Calculated properties

Rb6OTe2 (space group P-3m1, #164)
functional: r2SCAN
highest zone-centre vibration of the computed cell: 261.6 cm⁻¹

Ca4AsBiO (space group I4mm, #107)
functional: vdW-DF
formation energy: -1.8 eV per atom

Zn3Cu2Sc3 (space group P-62m, #189)
functional: PET-OMAD-S (machine-learned potential)
formation energy: -0.3 eV per atom

VWTiC3 (space group P3m1, #156), +1% biaxial strain in the (10-10) plane
functional: r2SCAN
remark: without LO-TO splitting
highest zone-center phonon: 671 cm⁻¹

ordered Si0.75Sn0.25 (space group C2/m, #12)
functional: PBEsol
volume: 23 Å³ per atom

CdHgTeSe (space group Cm), on the lattice of MgHgTeSe
functional: LDA
computed band gap: 0.0 eV

NaSnH (space group P21/m)
functional: HSE06
computed smallest direct gap: 0.287 eV

Sn2GeSi9 (space group P3m1)
functional: LDA
density of states within about 0.4 eV of the Fermi level: 0.121 states/eV per atom

CdAu3 (space group Pm-3m, #221)
functional: MS-B86bl
formation energy: -0.1 eV per atom

Hf2ZrTaN4 (space group P3m1)
functional: r2SCAN
phonon-limited resistivity at 300 K: 40 μΩ cm

Ag3In2Sr (space group P6/mmm, #191)
functional: SCAN
density of states within about 0.2 eV of the Fermi level: 0.424 states/eV per atom

C40 VSi2 (space group P6222, #180), -1% biaxial strain in the (11-20) plane
functional: HSE06
remark: without LO-TO splitting
highest zone-center phonon: 467 cm⁻¹

GaGeO3 (space group P-31m, #162), -3.6% uniaxial strain along [11-20], other dimensions held
functional: LDA
computed band gap: 2.9 eV

HgMg2N2 (space group C2/m, #12)
functional: HSE06
elastic Debye temperature: 329.8 K

Pb4SrSe5 (space group Immm, #71)
functional: HSE06
volume: 30 Å³ per atom

PbN3Cl (space group P21/m, #11), +0.8% uniaxial strain along [001]
functional: PBEsol
static dielectric constant: 36

Cu2TeF6 (space group P-31m, #162)
functional: SevenNet-l3i5+D3(BJ) (machine-learned potential)
lowest optical phonon at the zone centre (negative if imaginary): -85.13 cm⁻¹

RbNa2CuO2 (space group I4mm), on the lattice of KNa2CuO2
functional: r2SCAN
computed band gap: 2.1 eV

Ti2Se3 (space group R-3c, #167)
functional: PBEsol
volume: 20 Å³ per atom

ordered Cd0.6Hg0.4Te (space group R3m, #160)
functional: HSE06
electron effective mass: 0.05 electron masses

AgScSe2 (space group P3m1, #156)
functional: r2SCAN
electron effective mass: 0.89 electron masses

ordered Ba0.5Sr0.5Te (space group P4/mmm, #123), +2% uniaxial strain along [001], other dimensions held
functional: WC
energy relative to the unstrained cell: 4.144 meV/atom
uniaxial stress, positive in tension: 1.551 GPa

Ag3PS4 (space group P-43m, #215), +1.5% biaxial strain in the (111) plane, other dimensions held
functional: HSE06
lowest optical phonon at the zone centre (negative if imaginary): 16.83 cm⁻¹

LaNaTe2 (space group R-3m, #166)
functional: HSE06
computed band gap: 2.1 eV

InS (space group R3m, #160), -3.6% biaxial strain in the (0001) plane, other dimensions held
functional: BEEF-vdW
energy relative to the unstrained cell: 22.34 meV/atom
mean in-plane stress, positive in tension: -3.626 GPa

Mg2SrTeO6 (space group R-3, #148)
functional: PBEsol
lowest optical phonon at the zone centre (negative if imaginary): 104.5 cm⁻¹
mean electronic relative permittivity: 3.484
long-wavelength refractive index (mean over directions): 1.867
birefringence (extraordinary less ordinary index): 0.065

Cu2Ca (space group Imma, #74)
functional: PBEsol
remark: without LO-TO splitting
highest zone-center phonon: 218 cm⁻¹

Al3Pt (space group P-3m1, #164), on the lattice of CuAl3
functional: PBEsol
phonon-limited resistivity at 300 K: 7 μΩ cm

In5Mg3Ni4 (space group P-43m, #215)
functional: PET-OMat-S (machine-learned potential)
volume: 20 Å³ per atom

CaMg2Se2S (space group Imm2)
functional: r2SCAN
mean distance from Se to its 6 nearest neighbours: 2.803 Å

CoRuHfSi (space group F-43m, #216)
functional: MACE-MPA-0 (machine-learned potential)
formation energy: -0.6 eV per atom

ordered Sn0.5Si0.5O2 (space group Cmmm, #65), +2% uniaxial strain along [001], other dimensions held
functional: SCAN
computed band gap: 2.7 eV